DFT (PBEsol) gives ScAlTe3 (space group P21/m) a bulk modulus B_0 of 24 GPa.
DFT (LDA) gives Y2TiAlC (space group P4/mmm) a bulk modulus B_0 of 107 GPa.
DFT (PBEsol) predicts that TaW2Mo2C5 (space group P3m1) has a bulk modulus B_0 of 371 GPa.
SevenNet-l3i5+D3(BJ) (machine-learned potential) gives NbOFBr2 (space group C2) a bulk modulus B_0 of 16 GPa.
PET-OMat-S (machine-learned potential) gives MgTiCu2 (space group P4/mmm) a bulk modulus B_0 of 87 GPa.
DFT (PBEsol) predicts that W2IrPt (space group Cmmm) has a bulk modulus B_0 of 346 GPa.
DFT (PBEsol) predicts that WIr2In (space group P4/mmm) has a bulk modulus B_0 of 254 GPa.
SevenNet-0 (machine-learned potential) gives AlIn2GaO4F4 (space group Cm) a bulk modulus B_0 of 107 GPa.
SevenNet-l3i5 (machine-learned potential) predicts that EuAg2Zn2 (space group I4/mmm) has a bulk modulus B_0 of 56 GPa.
DFT (PBEsol) predicts that Hf3Ni6Zn2Ga (space group Immm) has a bulk modulus B_0 of 174 GPa.
DFT (PBEsol) predicts that W3Si4 (space group I4/mmm) has a bulk modulus B_0 of 246 GPa.
DFT (PBEsol) gives Co3NiGa4Ge4 (space group I-42m) (remark: not the ground state) a bulk modulus B_0 of 132 GPa.
MACE-MPA-0 (machine-learned potential) gives LaYCdZn (space group P4mm) a bulk modulus B_0 of 47 GPa.
DFT (LDA) gives In2Se2BrI (space group Cm) (remark: doubtful: it relaxed to a cell whose proportions differ from the given one's by over 8%) a bulk modulus B_0 of 21 GPa.
DFT (LDA) predicts that Ca2MgNBi (space group P4/mmm) has a bulk modulus B_0 of 70 GPa.
vdW-DF2 gives Li6AsO5I (space group F-43m) a bulk modulus B_0 of 53 GPa.
hybrid DFT (HSE06) predicts that Li2MgZnAs2 (space group P-4m2) has a bulk modulus B_0 of 54 GPa.
DFT (PBEsol) predicts that InGa3P2Bi2 (space group Amm2) has a bulk modulus B_0 of 54 GPa.
PET-OMat-S (machine-learned potential) predicts that Mo2SnPb3 (space group Fmm2) has a bulk modulus B_0 of 95 GPa.
MACE-MPA-0 (machine-learned potential) gives YNbO4 (space group I41/amd) a bulk modulus B_0 of 123 GPa.
DFT (PBEsol) predicts that Ca4H3F5 (space group P-43m) has a bulk modulus B_0 of 70 GPa.
DFT (PBEsol) gives BaScMg (space group Imma) a bulk modulus B_0 of 25 GPa.
DFT (PBEsol) predicts that Cd2HgZnS4 (space group Amm2) has a bulk modulus B_0 of 64 GPa.
DFT (PBEsol) gives LiGeNO (space group R3m) a bulk modulus B_0 of 105 GPa.
SevenNet-l3i5+D3(BJ) (machine-learned potential) gives Zn6S2Te3Se (space group P1) a bulk modulus B_0 of 62 GPa.
PET-OMat-S (machine-learned potential) predicts that Mg3La3AlGa2Si3 (space group C2) has a bulk modulus B_0 of 56 GPa.
PET-OMAD-S (machine-learned potential) predicts that Al5P4As (space group I-4m2) has a bulk modulus B_0 of 80 GPa.
PET-OMat-S (machine-learned potential) gives TlSrSCl (space group R3m) a bulk modulus B_0 of 15 GPa.
rVV10 predicts that Ge2MnSe4 (space group R-3m) has a bulk modulus B_0 of 31 GPa.
PET-OMAD-S (machine-learned potential) gives KYIn2I2Cl4 (space group P1) a bulk modulus B_0 of 9 GPa.
N12 gives InGaSe2 (space group Pmn21) (remark: doubtful: it relaxed to a cell whose proportions differ from the given one's by over 8%) a bulk modulus B_0 of 22 GPa.
MACE-MPA-0 (machine-learned potential) gives InAl3N2As2 (space group Cm) a bulk modulus B_0 of 84 GPa.